Calculated properties

Mn3Ni2Si (space group Fd-3m), biaxially strained by +1.5% in the (001) plane
functional: GGA-PBEsol
calculated band-gap energy: 0.0 eV

Mg4MnO5 (space group I4/mmm), biaxially strained by +2% in the (001) plane
functional: GGA-PBE
net magnetic moment μ: 0.5 Bohr magnetons per atom

Li4Br3Cl (space group Pm-3m)
functional: PET-MAD-S 1.6 (machine-learned potential)
remark: without LO-TO splitting
highest optical phonon frequency at Γ: 222 1/cm

InPPt5 (space group P4/mmm), biaxially strained by +0.75% in the (001) plane
functional: GGA-PBEsol
density of states within about 0.2 eV of the Fermi energy: 0.170 states/eV per atom
strain energy per atom: 1.924 meV atom⁻¹
mean biaxial stress (tension positive): 2.756 GPa